Calculations on La4PdPtN4 (Cmmm) with HSE (remark: doubtful: it includes the strain energy of another functional's geometry) yield an E_f of -1.37 eV/atom.
Calculations on monoclinic AlCoGeSc2 (#12) with r²SCAN yield an E_f of -0.65 eV/atom.
With PET-OMat-S (machine-learned potential), we obtain for hexagonal CMo (#194) an E_f of -0.03 eV/atom. Measurements on CMo (phase not stated) find a formation enthalpy of -28.5 kJ/mol (298.15 K).
Calculations on tetragonal Al7AsSb6 (#119) with HSE yield an E_f of -0.32 eV/atom.
Calculations on trigonal Hf4Se8Te2Ti (#156) with vdW-DF-cx (remark: doubtful: it includes the strain energy of another functional's geometry) yield an E_f of -1.23 eV/atom.
With r²SCAN, we obtain for tetragonal Co2Fe9Pd (#123) (remark: doubtful: it includes the strain energy of another functional's geometry) an E_f of -0.08 eV/atom.
With SevenNet-0 (machine-learned potential), we obtain for Sr2ZrPbO6 (C2/m) an E_f of -2.50 eV/atom.
With DFT-LDA, we obtain for SiBiTe3 (R-3) (remark: doubtful: it includes the strain energy of another functional's geometry) an E_f of -0.13 eV/atom.
Calculations on trigonal S5SeZr3 (#156) with HSE06+D3(BJ) (remark: doubtful: it includes the strain energy of another functional's geometry) yield an E_f of -1.58 eV/atom.
With r²SCAN, we obtain for tetragonal AgBiCa (#129) an E_f of -0.63 eV/atom.
With DFT-LDA, we obtain for tetragonal HfPdRhZn (#119) (remark: doubtful: it includes the strain energy of another functional's geometry) an E_f of -0.76 eV/atom.
Calculations on hexagonal Al3CeNi2 (#191) with DFT-LDA yield an E_f of -0.58 eV/atom.
Calculations on monoclinic In4S2Se3Te (#6) with rev-vdW-DF2 yield an E_f of -0.47 eV/atom.
With r²SCAN, we obtain for rhombohedral Ag3Ir2 (#166) an E_f of 0.29 eV/atom.
Calculations on monoclinic CrMo3V8 (#12) with HSE (remark: doubtful: it includes the strain energy of another functional's geometry) yield an E_f of 0.02 eV/atom.
Calculations on RuCo3Ni4Ge4 (P3m1) with MACE-MPA-0 (machine-learned potential) yield an E_f of -0.15 eV/atom.
With vdW-DF2, we obtain for SiO2 (C2/m) an E_f of -2.63 eV/atom. Experimentally, SiO2 (low-quartz, P3121) has a formation enthalpy of -910.6 kJ/mol (298 K).
With RPA@r2SCAN, we obtain for orthorhombic Co2CuZr2 (#71) an E_f of -0.22 eV/atom.
Calculations on tetragonal Fe2Mg4Rh8TiZr (#139) with PET-OMat-S (machine-learned potential) yield an E_f of -0.52 eV/atom.
Calculations on Ce2PdRh5B2 (I4/mmm) with MACE-MPA-0 (machine-learned potential) yield an E_f of -0.75 eV/atom.
With DFT-LDA, we obtain for hexagonal MoN2Zn (#186) an E_f of -0.66 eV/atom.
Calculations on monoclinic CoGe2Ni7Si2 (#6) with PET-OMat-S (machine-learned potential) yield an E_f of -0.41 eV/atom.
Calculations on trigonal As2CaPd2Sc (#164) with r²SCAN yield an E_f of -1.09 eV/atom.
With HSE, we obtain for rhombohedral Lu6MoO12 (R-3) an E_f of -3.38 eV/atom.
With vdW-DF2, we obtain for KAgO2 (Pmmm) an E_f of -0.97 eV/atom.
With GAM, we obtain for MgGeS2 (P4/mmm) an E_f of -0.48 eV/atom.
With GGA-PBEsol, we obtain for trigonal Hg8SSe7 (#156) an E_f of -0.19 eV/atom.
With GGA-PBEsol, we obtain for monoclinic CGe7 (#6) an E_f of 0.29 eV/atom.
With optPBE-vdW, we obtain for BeCd6Se7 (R3) an E_f of -0.63 eV/atom.
Calculations on orthorhombic CaFeNiSi2 (#22) with GGA-PBEsol yield an E_f of -0.63 eV/atom.
With HSE, we obtain for orthorhombic Mn3Ni6PdPt2 (#25) (remark: doubtful: it includes the strain energy of another functional's geometry) an E_f of -0.38 eV/atom.
With SCAN, we obtain for rhombohedral BrCsF2 (#166) (remark: doubtful: it relaxed to a cell whose proportions differ from the given one's by over 8%) an E_f of -1.96 eV/atom.